1. BN (space group F$\bar{4}$3m), $\mathrm{N_{i}}$, charge +1, spin 1, about D2d symmetry, nucleus: N with 4 B at 1.52 to 1.58 Å, 2.25 Å from the atom with the most spin, mean of 8 alike: PBEsol on HSE06 geometries (remark: the sign means little, as η is near 1) quadrupole coupling eQVzz/h of ¹⁴N -0.45 MHz
2. wurtzite AlN (space group P63mc), vacancy of Al, charge -1, spin 1, about Cs symmetry, nucleus: N with 3 Al at 1.79 to 1.82 Å, 3.37 Å from the atom with the most spin, mean of 2 alike: r2SCAN on HSE06 geometries (remark: the sign means little, as η is near 1) quadrupole coupling eQVzz/h of ¹⁴N -0.52 MHz
3. β-Si$_3$N$_4$ (space group P6$_3$/m), $\mathrm{C_{Si}}$-$\mathrm{C_{Si}}$, charge +1, spin 1/2, about Cs symmetry, nucleus: N with 1 C at 1.53 Å and 2 Si at 1.76 to 1.77 Å, 2.41 Å from the atom with the most spin, mean of 2 alike: r2SCAN on HSE06 geometries (remark: the sign means little, as η is near 1) quadrupole coupling eQVzz/h of ¹⁴N -3.96 MHz
4. GaN, $\mathrm{O_{N}}$-$\mathrm{Va_{Ga}}$, charge -1, spin 1/2, about C1 symmetry, nucleus: N with 4 Ga at 1.94 to 1.96 Å, 2.97 Å from the atom with the most spin: r2SCAN on HSE06 geometries quadrupole coupling eQVzz/h of ¹⁴N -0.08 MHz, net spin on the atom (in its Voronoi cell) 0.036 electrons
5. Si2N2O (space group Cmc21), Al on Si's site next to a vacancy of N, charge +1, spin 1/2, about C1 symmetry, nucleus: N with 3 Si at 1.69 to 1.75 Å, 3.23 Å from the atom with the most spin: r2SCAN on HSE06 geometries (remark: this charge is never the stable one; not fully relaxed) quadrupole coupling eQVzz/h of ¹⁴N -1.69 MHz, net spin on the atom (in its Voronoi cell) 0.088 electrons
6. bixbyite In$_2$O$_3$ (space group Ia$\bar{3}$), $\mathrm{N_{O}}$-$\mathrm{Si_{In}}$, charge +3, spin 1/2, on the In site with 6 O at a mean 2.19 Å, about C1 symmetry, nucleus: N with 1 O at 1.36 Å and 1 Si at 1.79 Å, part of the defect and with the most spin: r2SCAN on HSE06 geometries quadrupole coupling eQVzz/h of ¹⁴N -5.17 MHz, net spin on the atom (in its Voronoi cell) 0.709 electrons
7. monoclinic HfO$_2$, $\mathrm{H_{i}}$-$\mathrm{N_{i}}$, charge +1, spin 1/2, about C1 symmetry, nucleus: N with 1 H at 1.05 Å, 1 O at 1.35 Å and 4 Hf at 2.18 to 2.83 Å, part of the defect and with the most spin: HSE06 (remark: this charge is never the stable one; the sign means little, as η is near 1) quadrupole coupling eQVzz/h of ¹⁴N -4.81 MHz, field-gradient asymmetry η 0.98
8. GaAs, $\mathrm{N_{As}}$-$\mathrm{Va_{Ga}}$, charge -2, spin 1/2, about C1 symmetry, nucleus: N with 3 Ga at 1.92 Å, part of the defect, 4.27 Å from the atom with the most spin: r2SCAN on HSE06 geometries quadrupole coupling eQVzz/h of ¹⁴N -3.49 MHz, net spin on the atom (in its Voronoi cell) 0.004 electrons